Calculated properties

## AlGaAs2 (001) contacted by HfOs
r²SCAN results
interface energy: 1.06 J/m²

## Fddd RuGa2 (111) covered by Fddd TiSi2 (111)
r2SCAN+rVV10 results
remark: this method failed a lab check: work of separation
work of interfacial separation: 3.60 J/m²

## F-43m NbRuSb (110) on top of P-4m2 CdZnTe2 (100) [zincblende (110)]
r2SCAN+rVV10 with HSE06 band edges results
valence band offset of NbRuSb with respect to CdZnTe2: 0.72 eV
conduction band offset of NbRuSb with respect to CdZnTe2: 0.18 eV

## R-3m Bi2Te3 (0001) covered by P42/mnm MnO2 (101)
r2SCAN+rVV10 results
work of interfacial separation: 0.31 J/m²
shortest interatomic distance across the interface: 3.18 angstrom
interface dipole: 1.06 eV